{"compound": "B4C", "space_group": "No. 8", "system": "As at the C position, Wyck. 2a, frac. coords. 0.2 0 0.99", "method": "r2SCAN with HSE06 band edges", "zero-phonon energy for hole capture at a centre of charge -1 [eV]": 2.90, "Franck–Condon relaxation energy on hole trapping by the -1 charge state [eV]": 0.62, "mean energy of the phonons coupled to hole capture by a centre of charge -1 [meV]": 69, "S (Huang–Rhys, lower bound) for h⁺ capture at q = -1": 8.9, "classical barrier for nonradiative hole capture in charge state -1 [eV]": 2.10, "emission peak energy for radiative hole capture in charge state -1 [eV]": 2.28}